formula  space group  case  theory  remark  result
reaction Hf(NH3)(Cp)* → Hf(NH2)(Cp)* + H* on Hf/N-terminated HfN(100)  -  -  optB88-vdW//rev-vdW-DF2  the same calculation in rev-vdW-DF2 missed its lab check; the barrier may be too low, as DFT didn't follow the whole path  Ea from the adsorbed reactant 0.29 eV
bare monoclinic HfO2(001)  -  Cl atom (bonded to Si; Cl-Si 2.03 Å; one of 2 alike) of intact adsorbed Si2Cl6, coverage 0.95 per nm²  r2SCAN ΔSCF on r2SCAN+rVV10 geometries  its lab check passed, but had no case like this; the surface is metastable, as it has a lower form; at best metastable, as a reacted form is lower  Cl 2p3/2 binding energy (referenced to the vacuum level of the adsorbate-free surface, calibrated to one measured line) 204.91 eV
amorphous Ga-Zn oxide (Ga:Zn = 1:1)  -  H atom (neighbours Zn at 1.58 Å (which has 3 O), Zn at 1.89 Å (4 O); nearest O at 2.61 and 2.74 Å) at an O vacancy with one H 2.2 Å away (charge -1; as H on metal; the missing O was bonded to 1 Ga and 3 Zn; the metals nearest to the vacant site are Zn at 1.5 Å, Zn at 1.9 Å, Zn at 2.1 Å, Ga at 2.3 Å and Ga at 3.4 Å)  DFT (r2SCAN)  such values missed their lab check, which had only other elements; a learned potential made the glass; the structure isn't a minimum in HSE06; metals trap two of the electrons  nuclear quadrupole coupling constant C_Q of ²H 0.062 MHz; EFG asymmetry parameter η 0.32
O3 adsorbed on GaAs(100)-(2×2), ending in As-S pairs  -  coverage 0.78 per nm², reacted: split into 3 × O (on As and Ga), 2 O-O bonds opened  HSE06-D3//r2SCAN+rVV10  not checked against measurements; other products may be lower  E_ads for reactive adsorption from the gas phase (negative if exothermic) -7.35 eV
gaseous SiCl(NHMe)  -  name: chloro(methylamido)silicon  binary-encounter-Bethe (BEB) theory on G0W0 levels//ωB97X-D3(BJ)  not checked against measurements  electron-impact ionisation rate coefficient for Maxwellian electrons at kT = 2 eV 4.1e-16 m³/s; electron-impact ionisation rate coefficient for Maxwellian electrons at kT = 3 eV 3.1e-15 m³/s; electron-impact ionisation rate coefficient for Maxwellian electrons at kT = 5 eV 1.9e-14 m³/s; electron-impact ionisation rate coefficient for Maxwellian electrons at kT = 10 eV 9.4e-14 m³/s
bare C54-TiSi2(001)  -  C atom (in C6MoO5; bonded to O and Mo; C-O 1.18 Å, C-Mo 2.02 Å) of reacted Mo(CO)6 (split into C6MoO5 (on Si and Ti) and O (on Si and Ti)), coverage 0.64 per nm²  PBEsol ΔSCF on r2SCAN+rVV10 geometries  not checked against measurements; the thin slab distorts; the surface is metastable, as it has a lower form; other products may be lower  C 1s core-level shift (work function of the adsorbate-free surface added) with respect to C bound to O and Mo in gaseous molybdenum hexacarbonyl -3.24 eV
Al7BN8  Cm  Ni on B's site, an ordered alloy  hybrid DFT (HSE06)  this method missed its lab check on levels  300 K emission peak width (FWHM) for capture of a CBM electron by the 0 charge state 0.61 eV
dissociation of adsorbed SiClI₂ into adsorbed SiI₂ and Cl on the Si/Ti-terminated Ti₅Si₃(0001) surface  -  -  r2SCAN+rVV10//rev-vdW-DF2  the same calculation in rev-vdW-DF2 missed its lab check; run without spin, with rev-vdW-DF2's change with spin added; the program warned about an electronic state; an earlier saddle may be higher; further bonds break past the saddle  Ea from the adsorbed reactant 0.34 eV
4H-SiC  P6₃mc  Be_Si–Fᵢ center, 4H polytype, charge -1, C1 symmetry, local vibrational mode: the 2nd highest of 5  DFT (r2SCAN)  may lie within the host's longitudinal optical band  kinetic energy fraction of the mode localized on a C neighbor at 1.87 Å from the defect Be 0.36; kinetic energy fraction of the mode localized on a C neighbor at 1.84 Å from the defect Be 0.08; KE(defect Be)/KE(mode) 0.07; KE(defect F)/KE(mode) 0.06; kinetic energy fraction of the mode localized on a C neighbor at 1.45 Å from the defect F 0.05; kinetic energy fraction of the mode localized on a C neighbor at 1.80 Å from the defect Be 0.03
Si  Fd-3m  interstitial Be at the 90° Shockley partial, Burgers vector 1/6⟨112⟩, line along ⟨110⟩, glide plane (111), core structure: glide set, with the double-period reconstruction, one defect per 15.4 Å of line  DFT (r2SCAN)  this method missed its lab check  binding energy to the dislocation (positive = attractive) for a mid-gap Fermi level, charge state 0 at the core and +1 in the bulk 0.62 eV; binding energy to the dislocation in charge state +2 (positive = attractive) 0.54 eV; binding energy to the dislocation in charge state +1 (positive = attractive) 0.50 eV; binding energy to the dislocation in charge state 0 (positive = attractive) 0.78 eV
polar orthorhombic (Pca21) Hf₀.₅Zr₀.₅O₂ with Y on 6.25% of the cation sites and H on 3.12% of the anion sites  -  no applied stress, Hf₁₅Zr₁₅Y₂O₆₂H₂ quasirandom supercell (one configuration), homogeneous reversal via polar-spacer layer interchange  r2SCAN+rVV10  -  mean displacement of the anion sublattice relative to the cation sublattice 0.556 Å; effective anion charge averaged over the switching path -1.93 e
amorphous HfO₂/amorphous InGa₃Zn₂O₈ heterostructure  -  added N atom (bonded to 1 Ga at 1.87 Å and 2 Hf at 1.98 to 2.06 Å; 0.8 Å into the amorphous HfO2 from the interface) at an O vacancy with 2 N in place of 2 O beside it (charge 0; 0.2 Å into the amorphous InGa3Zn2O8 from the interface) in a stack  hybrid DFT (HSE06)  one small model of the interface; includes a wider rearrangement of the stack; atoms move off their sites  ground-state intrinsic atomic orbital (IAO) charge on the nitrogen atom -0.88 e